Computed values

Calculations on Si2(NH3)NH3Cl10 [#1] with r²SCAN+D4 yield a net moment of 0.00 μB per atom.

With vdW-DF3-opt2, we obtain for bismuth telluride iodide [#62] a net moment of 0.00 μB per atom.

Calculations on Gd2YbTlN [#123] with r2SCAN yield a net moment of 0.00 μB per atom.

With r2SCAN, we obtain for MoNi4Be5 [P4/mmm] a net moment of 0.02 μB per atom.

With r²SCAN+rVV10, we obtain for Ra2ZnBi2 [#72] a net moment of 0.00 μB per atom.

Calculations on CsRbLu2O4 [#187] with r²SCAN+rVV10 yield a net moment of 0.00 μB per atom.

Calculations on LuZrNi2 [#38] with r2SCAN yield a net moment of 0.00 μB per atom.

Calculations on ScW5Pt2 [#123] with PBE yield a net moment of 0.00 μB per atom.

With r2SCAN, we obtain for TaW2N3 [#123] a net moment of 0.00 μB per atom.

With HSEsol, we obtain for CuAl2PN4 [#121] a net moment of 0.00 μB per atom.

Calculations on MnP-type rhodium monoarsenide with r²SCAN+rVV10 yield a net moment of 0.00 μB per atom.

Calculations on BaCrSe2 [#129] with PBE yield a net moment of 0.00 μB per atom.

With r²SCAN0, we obtain for barium fluoride chloride [#198] a net moment of 0.00 μB per atom.

With PBE, we obtain for γ-CsPbI3 [Pnma] a net moment of 0.00 μB per atom.

With r2SCAN, we obtain for Ba4Fe2Po2O11 [Cm] a net moment of 0.00 μB per atom.

Calculations on YbAuSn [P-62m] with PBE yield a net moment of 0.00 μB per atom.

With r²SCAN+U, we obtain for Ca5Mn3As2F10 [#8] (remark: the magnetic order is undecided) a net moment of 0.25 μB per atom.

Calculations on Cs2NaBF6 [#225] with r2SCAN yield a net moment of 0.00 μB per atom.

Calculations on Li4BrCl3 [#121] with r²SCANh yield a net moment of 0.00 μB per atom.

With r²SCAN+U, we obtain for TlBa2MnO5 [#46] a net moment of 0.00 μB per atom.

Calculations on GdCoB4 [#55] with r2SCAN (remark: the magnetic order is undecided) yield a net moment of 0.16 μB per atom.

With r2SCAN, we obtain for Rb2WBr6Cl [#141] a net moment of 0.10 μB per atom.

With r2SCAN, we obtain for AgBiSBr2 [#63] a net moment of 0.00 μB per atom.

With r²SCAN+rVV10, we obtain for potassium tetraiodoaurate [#140] a net moment of 0.00 μB per atom.